DFT results

r²SCAN predicts that half-Heusler MgPtSb has a modulus of rigidity of 38.2 GPa and a tensile modulus of 102 GPa.
r²SCAN predicts that Br₄Nb in C2/m has a formation energy per atom of -1.07 eV/atom.
r²SCAN gives CuO₆Se₂Sr in C2/c (remark: the magnetic order is undecided) a total magnetic moment per atom of 0.00 μ_B/atom.
r²SCAN predicts that H₆MgMnV in P4/nmm has a volume of 6.8 Å3/atom.